With rVV10, we obtain for AlInGa4N6 (space group Cmm2) (remark: doubtful: the cell and its end members may not have kept one structure) a ΔH_mix relative to AlGa2N3 (Fmm2) and InGa2N3 (Fmm2) of 53.98 meV atom⁻¹.